reaction IrCp(CO)2* → Ir(CO)2* + (Cp)* on Ir(211) precovered with 1.6 (Cp) per nm², lateral cell area: 1.82 nm² by rev-vdW-DF2 (remark: this method missed its lab check on clean surfaces' barriers; no saddle, and the path may rise further) -> energy barrier of the proposed pathway from the adsorbed reactant 0.14 eV, peak energy of the proposed reaction pathway with respect to the gaseous reactant -4.46 eV
zinc-blende GaAs in F-43m, Sn on Ga's site next to a vacancy of Ga, charge -1, spin 1/2, about C1 symmetry, nucleus: As with 3 Ga at 2.45 to 2.46 Å, with the most spin by r²SCAN on HSE06 geometries (remark: probably depends on the cell's size; sensitive to the k-mesh) -> net spin within the atom's Voronoi cell 0.391 electrons
am-Ga2O3, H atom (neighbours Ga at 1.57 Å (which has 4 O); nearest O at 2.38 and 2.43 Å) at an O vacancy with one H 2.1 Å away (charge -1; as H on metal; the missing O was bonded to 3 Ga; the metals nearest to the vacant site are Ga at 1.4 Å, Ga at 1.6 Å, Ga at 2.2 Å, Ga at 3.2 Å and Ga at 3.6 Å) by HSE06 on r²SCAN geometries (remark: such values missed their lab check, which had only other elements; a learned potential made the glass; metals trap two of the electrons) -> nuclear quadrupole coupling constant C_Q of ²H 0.080 MHz, quadrupole asymmetry parameter η 0.04
clean m-HfO2(001), F atom (bonded to Mo, and to Hf of the surface; one of 2 alike) of intact adsorbed MoF6, adsorbate coverage of 0.95 per nm² by r²SCAN+rVV10 (remark: the surface is metastable, as it has a lower form; partly dissociated, with a bond stretched by over 18%; at best metastable, as a reacted form is lower; a bond of the surface opens) -> fluorine–molybdenum bond length 2.03 Å, fluorine–hafnium bond distance to the surface 2.18 Å, height h above the top non-H atom of the adsorbate-free slab 1.0 Å
4H-silicon carbide, complex of B at the C position and Mg at the Si position, Si on h and C on k, m = 2 μB at charge +1, m = 1 μB at charge 0, q = +1 in a metastable configuration by HSE06 (remark: one charge is never the lowest (negative U); such values missed their lab check) -> photoluminescence linewidth at 0 K for recombination of a conduction-band electron with the defect in charge state +1 0.35 eV
amorphous In-Zn oxide (In:Zn = 5:1), Zn atom (bonded to 5 O; 3.79 Å from the defect) at an O vacancy (charge +2; the missing O was bonded to 4 In; nearest metals In at 2.3 Å, In at 2.7 Å, In at 2.7 Å, In at 2.9 Å and In at 3.5 Å) by LAK on r²SCAN geometries (remark: such values missed their lab check; a learned potential made the glass; includes a lasting rearrangement of the glass) -> ⁶⁷Zn quadrupolar coupling constant C_Q -16.9 MHz
hydroxylated α-Al2O3(0001), with 5.1 terminal OH and 5.1 bridging OH per nm², reaction O-H* + ZnEt2 → O-ZnEt* + C2H6 (first ligand exchange), 1.37 nm² cell by r²SCAN+rVV10 -> TS bond length of the new H-C bond 1.55 Å, TS bond length of the new Zn-O bond 2.13 Å, saddle-point distance R(O···H) of the bond broken in the reaction 1.24 Å, saddle-point distance R(Zn···C) of the bond broken in the reaction 2.05 Å, TS imaginary frequency (lower bound) 1170 cm⁻¹
Ir diffusion in bulk fcc Rh by PBEsol (remark: the same calculation in r2SCAN missed its lab check) -> Q = E_f + Em (E_f = 0 if no defect must form) 4.44 eV
Al on Ga's site with added H near the interface of amorphous Al2O3 on β-Ga2O3(-201), depth 2.3 Å in β-Ga2O3 (from interface 1) by HISS (remark: one site in one model; its depth differs with its charge; not checked against measurements) -> passivation reaction energy (negative if exothermic) exchanging atoms with H2 molecules (Fermi level at mid-gap of β-Ga2O3) -1.07 eV
(001)-oriented SnF4 surface, reaction Sn* + 4 F* + 3 CH3COOH(g) → Sn vacancy + SnF(CH3COO)3(g) + 3 HF(g) at a top Sn atom (originally bonded to 6 F), A = 1.65 nm² per surface cell by ωB97M-V//r²SCAN+rVV10 (remark: r2SCAN+rVV10 missed its lab check on which materials etch) -> overall reaction energy per removed atom 3.60 eV
platinum cobaltate delafossite by PBEsol (remark: not checked against measurements) -> electron-phonon mass enhancement parameter λ 0.0621, λtr along the a axis 0.0644, λtr along the c axis 0.0582, Allen-Dynes logarithmic average phonon frequency 16.7 meV
Ge(100)-(2×1) slab with one SH at the same end of every dimer in a row and one H at the opposite end, Si atom (in SiH3; bonded to 3 H, and to S of the surface) of the adsorbed product of the step S-H* + SiH3(NiPr2) → S-SiH3* + HNiPr2, adsorbate coverage of 0.78 per nm² by r²SCAN ΔSCF on r²SCAN+rVV10 geometries (remark: not checked against measurements; the product may have lower forms) -> chemical shift of the silicon 2p3/2 binding energy relative to silicon bound to 3 H and N in SiH3(NiPr2) vapour -0.69 eV, initial-state term of the Si 2p3/2 core-level shift versus Si with 3 H and N neighbours in SiH3(NiPr2) vapour 1.26 eV, final-state (screening) contribution to the Si 2p3/2 core-level shift relative to Si bonded to 3 H and N in gaseous SiH3(NiPr2) -1.95 eV